Computed values

With DFT (PBEsol), we obtain for γ-Nb4N3 a volume per atom of 11.6 Å³/atom.

Calculations on TaReMoP3 in Amm2 with PET-OMat-S (machine-learned potential) yield a volume per atom of 14.8 Å³/atom.

With DFT-LDA, we obtain for bismuth(III) iodide in P-31m an elastic modulus C33 of 18.67 GPa, an elastic modulus C44 of 4.81 GPa and a Poisson's ratio (Voigt–Reuss–Hill average) of 0.279.

With r2SCAN meta-GGA, we obtain for ordered SnS0.5Te0.5 in P4/mmm a calculated density of 5.732 g/cm3, an avg. NN distance rNN of 3.063 angstrom, an a-axis length of 4.331 angstrom, a c-axis length of 6.132 angstrom and a mean Sn-site bond distance (CN = 6) of 3.064 angstrom.